First-principles data

| Crystal | Space group | Case | Theory | DOS near EF (about ±0.4 eV) [states/eV per atom] |
|---|---|---|---|---|
| La2Ag4InGa3 | P-4m2 | Si substituting for In, 1 in 4 | r2SCAN+SOC | 0.537 |
| Ba-Pd-Bi compound BaPd2Bi3 | R-3m, #166 | neutral H interstitial (H_i), 24-site supercell | LDA | 0.402 |